HfZrO4 in Pmmn (+0.8% uniaxial strain along [001]) was studied in DFT (PBE), where its longest Zr bond length in the first coordination shell equals 2.074 angstrom and its avg. transverse strain εT equals -0.075 %.